| crystal | case | method | remark | transition level above valence band of amorphous InGaZnO4 (+1/0) [eV] |
|---|---|---|---|---|
| N substituting for O near the a-SiO2/a-InGaZnO4 interface | 1.3 Å into the amorphous SiO2 from interface 1, at a site bonded to 2 Si + 1 Zn | r2SCAN | one site in one model; one charge is only metastable; the same calculation in HSE06 missed its lab check | -0.08 |